Ru solute at the Σ5 (310)[001] STGB in bcc W (with 1.26 solute atoms per square nanometre) was studied in r2SCAN (remark: this method missed its lab check), where its segregation energy from its most stable site in bulk W (negative if bound) (most stable site) equals -1.04 eV.
Within RPBE, B diffusion along the coincidence interface of W(001) with TiN(001) (near-coincidence 8:9 cell, rotated through 45°, TiN layer under -0.2% and -0.2% in-plane strain) (remark: the same calculation in r2SCAN missed its lab check; an idealized interface) is found to have a segregation energy from its most stable site in bulk W (negative if bound) of -3.80 eV.